DD-PBE0 predicts that C6H18N8O6Te2 (P-1) has a computed minimum direct energy gap of 4.372 eV.
r2SCANh gives C5H4N2O2 (P21/m) a computed minimum direct energy gap of 3.999 eV.
r²SCAN gives ZnIn3AsSe4 (P1) a computed minimum direct energy gap of 1.258 eV.
HSE06 gives PbSe3 (lead selenide) (P2_1/m) a computed minimum direct energy gap of 0.528 eV.
SOGGA11-X gives SrPb2Hf3O9 (strontium lead hafnium oxide) (Cmmm) a computed minimum direct energy gap of 6.316 eV.
r²SCAN gives In2ScB2N5 (Cm) (on the lattice of In2AlB2N5) a computed minimum direct energy gap of 1.917 eV.
SCAN predicts that Ca2MgSi2Se7 (P-42_1m) has a computed minimum direct energy gap of 2.735 eV.
DD-RSH-CAM gives Ti2P2O9 (P2_1/c) (uniaxial [010] strain of -1.6%) a computed minimum direct energy gap of 7.478 eV.